First-principles data

At the r²SCAN level, HgAg2SeI2 [Cmc2_1] shows a crystal density of 6.264 g/cc, an avg. NN distance rNN of 2.668 angstrom, a cell length a of 14.18 angstrom, a b lattice parameter of 7.631 angstrom, a c-axis length of 7.340 angstrom and an average bond length from Se to its 4 closest atoms of 2.600 angstrom.
According to HSE06, KCsC2N10O4 [P1] has a crystal density of 2.241 g/cc, an avg. NN distance rNN of 1.475 angstrom, a cell length a of 5.412 angstrom, a b lattice parameter of 6.492 angstrom, a c-axis length of 9.157 angstrom and an average bond length from K to its 8 closest atoms of 3.074 angstrom.
At the r²SCAN level, the Ru-Zn-Cd compound RuZn4Cd2 [I4/mmm] shows a crystal density of 8.272 g/cc, an avg. NN distance rNN of 2.745 angstrom, a cell length a of 5.489 angstrom, a c-axis length of 7.827 angstrom, an average bond length from Zn to its 10 closest atoms of 2.751 angstrom and an average bond length from Cd to its 10 closest atoms of 2.754 angstrom.
At the r²SCAN level, Fe2Si3Ge5As3P5 [P1] shows a crystal density of 4.950 g/cc, an avg. NN distance rNN of 2.319 angstrom, a cell length a of 6.234 angstrom, a b lattice parameter of 6.436 angstrom, a c-axis length of 8.772 angstrom and an average bond length from Si to its 4 closest atoms of 2.350 angstrom.
According to r²SCAN, Ru3ZrHf2Ge2Si [Amm2] has a crystal density of 10.66 g/cc, an avg. NN distance rNN of 2.579 angstrom, a cell length a of 3.665 angstrom, a b lattice parameter of 11.67 angstrom, a c-axis length of 6.737 angstrom and an average bond length from Hf to its 11 closest atoms of 2.886 angstrom.
At the PBEsol level, potassium sodium phosphide (K2NaP) [P6_3mc] shows a crystal density of 1.759 g/cc, an avg. NN distance rNN of 3.026 angstrom, a cell length a of 5.557 angstrom, a c-axis length of 9.328 angstrom, an average bond length from Na to its 9 closest atoms of 3.451 angstrom and an average bond length from K to its 9 closest atoms of 3.470 angstrom.
According to r²SCAN, Zn3Fe3Sc6BC2 [C2/m] has a crystal density of 4.835 g/cc, an avg. NN distance rNN of 2.217 angstrom, a cell length a of 9.755 angstrom, a b lattice parameter of 6.473 angstrom, a c-axis length of 7.434 angstrom and an angle between the a and c axes of the conventional cell of 102.1 deg.
At the PBEsol level, Pd2GdSiGe [Cmcm] shows a crystal density of 8.999 g/cc, an avg. NN distance rNN of 2.541 angstrom, a cell length a of 5.890 angstrom, a b lattice parameter of 10.01 angstrom, a c-axis length of 5.895 angstrom and an average bond length from Si to its 5 closest atoms of 2.403 angstrom.
According to r²SCAN, Ge2Sn3SiC6 [P1] has a crystal density of 5.978 g/cc, an avg. NN distance rNN of 1.839 angstrom, a cell length a of 5.760 angstrom, a b lattice parameter of 5.845 angstrom, a c-axis length of 6.034 angstrom and an average bond length from Si to its 2 closest atoms of 1.943 angstrom.
At the r²SCAN level, the La-Y-Co-In compound LaYCoIn [Cmc2_1] shows a crystal density of 6.602 g/cc, an avg. NN distance rNN of 2.646 angstrom, a cell length a of 3.783 angstrom, a b lattice parameter of 15.13 angstrom, a c-axis length of 7.058 angstrom and an average bond length from La to its 2 closest atoms of 2.534 angstrom.
According to PBEsol, EuRhAl4SiGe [I4/mmm] has a crystal density of 5.381 g/cc, an avg. NN distance rNN of 2.552 angstrom, a cell length a of 5.889 angstrom, a c-axis length of 16.50 angstrom, an average bond length from Si to its 5 closest atoms of 2.538 angstrom and an average bond length from Ge to its 5 closest atoms of 2.573 angstrom.
At the HSE06 level, Ag2Cu4AsPS8 [Pm] shows a crystal density of 4.474 g/cc, an avg. NN distance rNN of 2.221 angstrom, a cell length a of 6.248 angstrom, a b lattice parameter of 7.744 angstrom, a c-axis length of 6.384 angstrom and an angle between the a and c axes of the conventional cell of 90.02 deg.
According to HSE06+D3, Li4H16AsP3C4O12 [P1] has a crystal density of 1.909 g/cc, an avg. NN distance rNN of 1.287 angstrom, a cell length a of 4.566 angstrom, a b lattice parameter of 9.299 angstrom, a c-axis length of 9.318 angstrom and an average bond length from P to its 4 closest atoms of 1.595 angstrom.
According to r²SCAN, Ta4IrPdNi2Si8 [Cm] has a crystal density of 9.772 g/cc, an avg. NN distance rNN of 2.438 angstrom, a cell length a of 11.88 angstrom, a b lattice parameter of 5.879 angstrom, a c-axis length of 8.897 angstrom and an angle between the a and c axes of the conventional cell of 131.8 deg.
At the r²SCAN level, the Ti-Ni-Al compound Ti3NiAl6 [Amm2] shows a crystal density of 3.975 g/cc, an avg. NN distance rNN of 2.687 angstrom, a cell length a of 3.966 angstrom, a b lattice parameter of 3.986 angstrom, a c-axis length of 19.25 angstrom and an average bond length from Ti to its 12 closest atoms of 2.789 angstrom.
At the PBEsol level, the Pd-Au-Al-In compound Pd2Au12AlIn [Cmmm] shows a crystal density of 16.88 g/cc, an avg. NN distance rNN of 2.813 angstrom, a cell length a of 5.690 angstrom, a b lattice parameter of 16.60 angstrom, a c-axis length of 5.660 angstrom and an average bond length from In to its 12 closest atoms of 2.856 angstrom.